Calculated properties

r²SCAN ΔSCF on r²SCAN+rVV10 geometries predicts that an N atom (in C6H18N3Ti; bonded to 2 C and Ti) of reacted TiCp(NMe2)3 (split into C6H18N3Ti (on Si and Ti) and C5H5 (on Ti)) on bare, unpassivated (001) surface of the C54 polymorph of TiSi$_2$ (coverage 0.64 per nm²) (remark: not checked against measurements; the thin slab distorts; the surface is metastable, as it has a lower form; other products may be lower) has an initial-state part of the N 1s shift (relative to N bonded to 2 C and Ti in gaseous TiCp(NMe2)3, after adding the adsorbate-free surface's work function) of 0.66 eV.